Compound  System  Method  Remark  Result
bare (-111) surface of monoclinic HfO2  C atom (in C6H18HfN3; bonded to 3 H and N; one of 6 alike) of the adsorbed product of the step Hf(NMe2)4 → Hf(NMe2)3* + NMe2*, surface concentration Γ = 0.76 nm⁻²  r²SCAN+rVV10  the product may have lower forms  shortest bond length C-H 1.09 Å; longest bond length C-H 1.10 Å; bond length C-N 1.45 Å; height above the adsorbate-free surface's top heavy atom 4.1 Å
decomposition of surface-bound RuO(CH2CHCHCH2) to surface-bound Ru(CH2CHCHCH2) and oxygen adatom on Ru(0001)  -  rev-vdW-DF2  this method missed its lab check  activation barrier from the adsorbed reactant 0.28 eV
Si(110), with one H on each top Si atom  etch step F2(g) → F (on the site's neighbour H) + F (on the site's own Si), with the surface's Si-H parted, which frees HF (the first reaction of F2 near the Si-Si back bond of (*Si)(*SiH)2SiH), 1.25 nm² cell  HSE06-D3(BJ)//r²SCAN+rVV10 with a ωB97M-V cluster correction  not checked against measurements  reaction energy (from the separated reactants to the product) -6.83 eV
the gas-phase abstraction CuI + CH3 → Cu + CH3I  -  PW6B95-D3(BJ)//ωB97X-D3(BJ)  the same calculation in ωB97M-V missed its lab check on activation energies; the saddle lies below the separated products  activation enthalpy at 298 K (from separated reactants, doublet path) 7.7 kJ/mol
outward diffusion of O at the Ru/Si-terminated CsCl-type RuSi(110) surface  areal density 1.4 O atoms/nm², from the strongest binding site no more than 2.15 Å below the surface to the strongest one on it  r²SCAN+rVV10 + harmonic transition-state theory on rescaled rev-vdW-DF2 geometries and vibrations  not checked against measurements  log10 of the rate constant in s⁻¹ (200 °C) 11.5; log10 of the rate constant in s⁻¹ (300 °C) 11.7; log10 of the rate constant in s⁻¹ (400 °C) 11.9
clean TiN(100) surface  bis(ethylbenzene)molybdenum adsorbed on a full inhibitor layer of pyridine (bound by pyridine → C5H4N* + ½ H2; 4.5 per nm²), 1.78 nm² of surface per supercell  r²SCAN+rVV10  its electronic state is in doubt  shortest distance from the molecule's C to an inhibitor's H 2.64 Å; height of the precursor's Mo above the undisturbed layer's top heavy atom 3.7 Å; net Bader charge of the adsorbed molecule 0.01 e
NH2/NH-terminated amorphous Si3N4 (4.3 NH2/nm², 4.3 NH/nm²)  reaction Mo(cht)(CO)3 → Mo(cht)(CO)2* + CO (Mo(cht)(CO)3 = tricarbonyl(cycloheptatriene)molybdenum) at a full inhibitor layer of acetylacetone (enol) (bound by Hacac + NH2* → C5H7O2* + NH3; 3.4 per nm²), less one molecule per cell,, 1.16 nm² of surface per supercell  rev-vdW-DF2//r²SCAN+rVV10  not checked against measurements; its edge-sharing tetrahedra may be unusually reactive; one patch of a glass that a learned potential made; the separated products may be too high; the slab has a lower form  reaction energy (from the separated reactants to the separated products) 1.98 eV
gas-phase ligand exchange between WO2Cl2 and Zn(C2H5)2 to form WO2(C2H5)Cl and Zn(C2H5)Cl  -  ωB97X-D3(BJ)  -  W-Cl distance (reacting bond in the first reactant) 2.25 Å; W-Cl Mayer bond order (reacting bond in the first reactant) 1.09; Hirshfeld charge on the W in the first reactant 0.78 e; Zn-C distance (reacting bond in the second reactant) 1.96 Å; Zn-C Mayer bond order (reacting bond in the second reactant) 0.97; Hirshfeld charge on the Zn in the second reactant 0.48 e
reaction SiI* + H* → HI* + Si* on Si-terminated tetragonal MoSi2(112) precovered with 7.3 Si per nm²  slab area 1.24 × 10⁻¹⁴ cm² per cell  harmonic transition-state theory on RPBE//rev-vdW-DF2  the surface itself rearranges; the layer rearranges into a lower form than its reference; an adsorbed state may be short-lived; the search may have missed a lower arrangement of the layer; only an estimate, as no saddle converged  log10 of the forward rate constant in s⁻¹ (200 °C, per site at unit coverages) -15.2; log10 of the forward rate constant in s⁻¹ (300 °C, per site at unit coverages) -10.5; log10 of the forward rate constant in s⁻¹ (400 °C, per site at unit coverages) -7.1
gaseous (allyl)(cyclopentadienyl)palladium (PdCp(allyl))  Pd atom (bonded to 8 C), free molecule  RPBE ΔSCF on r²SCAN+rVV10 geometries  its lab check passed, but lacked some of these elements; its calibration, in a metal, may not carry over; less sure for a transition metal in a compound  core-level Pd 3d5/2 binding energy (from the vacuum level, calibrated to one measured line) 343.00 eV
adsorbate-free TiN(100) paired with non-crystalline SiO2 bearing 4.1 OH per square nanometre  initial uptake of bis(cyclopentadienyl)ruthenium after the inhibitor 3-hexyne (100 Pa; a layer with a one-molecule gap in each cell wherever it stays), partial pressure of the precursor: 10 Pa  transition-state theory on rev-vdW-DF2//r²SCAN+rVV10 (no better than guessing on published processes)  this method missed its lab check on sticking probabilities; first steps on ideal surfaces, not a film's selectivity; one patch of a glass that a learned potential made; the limits are for a further step that takes 1 s or no time; the slab has a lower form; this approach missed its lab check on selectivity; uptake on TiN(100) is rough  lower limit of log10 of the uptake rate on TiN(100) over that on SiO2 (150 °C) 5.2; lower limit of log10 of the uptake rate on TiN(100) over that on SiO2 (250 °C) 3.4; lower limit of log10 of the uptake rate on TiN(100) over that on SiO2 (350 °C) 1.0; upper limit of log10 of the uptake rate on TiN(100) over that on SiO2 (150 °C) 10.3; upper limit of log10 of the uptake rate on TiN(100) over that on SiO2 (250 °C) 7.5; upper limit of log10 of the uptake rate on TiN(100) over that on SiO2 (350 °C) 3.4
S-site C in free-standing GaS single layer  -  rev-vdW-DF2  not checked against measurements  formation energy when neutral (from graphite and α-S) 4.22 eV